Computed values

We ran DFT-HSE06 on In at the Hf position (InHf) in HfO$_{2}$ (space group No. 29) (charge -2, spin 1/2, about C1 symmetry, nucleus: O with 3 Hf at 2.09 to 2.20 Å and 1 In at 2.41 Å, 2.41 Å from the atom with the most spin) (remark: this charge is never the stable one; the electron may be partly the host's own) and found that its a$_{iso}$(¹⁷O) is -41.2 MHz, its ¹⁷O anisotropic hfi parameter (A∥ − a)/2 is -3.02 MHz, its e²qQ/h for ¹⁷O is -1.20 MHz, its η$_{EFG}$ is 0.83, its N↑ − N↓ in the atom's Voronoi cell is 0.035 electrons and its s contribution to the site's PAW-sphere spin magnetisation is 0.004 electrons.